With hybrid DFT (HSE06), we obtain for the type-I clathrate silicon (110) surface [Pm$\bar{3}$n, #223] (outermost layer 2 Si, subsurface 2 Si, Si and Si, from the bulk band edges) an ionization potential of 5.43 eV. Experimentally, Si (Fd-3m) has an ionisation energy of 5.3 eV (single crystal, (110) face, clean reconstructed surface). With r2SCAN+U, we obtain for the Mo$_2$CaO$_4$ (100) surface [Fd$\bar{3}$m, #227] (outermost layer half a plane of Mo, subsurface 2 O, from the bulk band edges) an ionization potential of 4.11 eV. With hybrid DFT (HSE06), we obtain for the Ir$_2$CaBa$_7$O$_{12}$ (01$\bar{1}$2) surface [R32, #155] (outermost layer BaCa (out of Ba$_3$Ca), subsurface O and O, from the bulk band edges) (remark: The ionisation energy lies outside the usual range, so it may be wrong) an ionization potential of 1.68 eV. With DFT (r2SCAN), we obtain for the (10-10) surface of AgCuGa2O4 [P-6m2] (ending in AgO2 over 2 Ga, from the bulk band edges) an ionization potential of 4.97 eV. Calculations on the huntite-type samarium ferroborate (11$\bar{2}$3) surface (outermost layer O (out of BO), subsurface half a plane of B, Sm, half a plane of O, O, O, half a plane of Fe, BO, 2 O, half a plane of O and Fe, from the bulk band edges) with r2SCAN+U (remark: 4f levels left out) yield an ionization potential of 6.96 eV. Calculations on the (20-1) surface of K2MoO3S [C2/m] (ending in K over KOS, from the bulk band edges) with hybrid DFT (HSE06) yield an ionization potential of 5.32 eV. Calculations on the V$_4$CaO$_9$ (001) surface [P4/n, #85] (outermost layer Ca, subsurface 4 O and 4 V, from the bulk band edges) with r2SCAN+U yield an ionization potential of 4.31 eV. Calculations on the orthorhombic indium molybdate (010) surface (outermost layer 4 O, subsurface Mo and 2 Mo, from the bulk band edges) with hybrid DFT (HSE06) yield an ionization potential of 10.87 eV. With hybrid DFT (HSE06), we obtain for the Bi$_3$Ba$_5$O (001) surface [I4/mcm, #140] (outermost layer 0.5 Ba (out of 2 Ba), subsurface BaBi$_2$, from the bulk band edges) an ionization potential of 2.21 eV. With DFT (r2SCAN), we obtain for the Na$_2$K$_4$Si$_6$O$_{15}$ (10$\bar{1}$) surface [C2/c, #15] (outermost layer K, subsurface K, Na, O, O, O and Si, from the bulk band edges) an ionization potential of 3.64 eV. With r2SCAN+U, we obtain for the VHfSrO$_5$ (100) surface [C2/c, #15] (outermost layer O, subsurface O and SrHfVO, from the bulk band edges) an ionization potential of 4.32 eV. Calculations on the monoclinic stannous fluoride (110) surface (outermost layer Sn, subsurface F and SnF$_3$, from the bulk band edges) with DFT (r2SCAN) yield an ionization potential of 5.64 eV.